First-principles data

With r2SCAN, we obtain for Au-doped Σ7 (321)[-111] symmetric tilt grain boundary in bcc Mo (Mo substitutional site, 0.8 Å off the boundary plane, 1 solute/0.93 nm²) (remark: this method missed its lab check) a segregation energy from a substitutional site in bulk Mo (negative if bound) of -0.96 eV.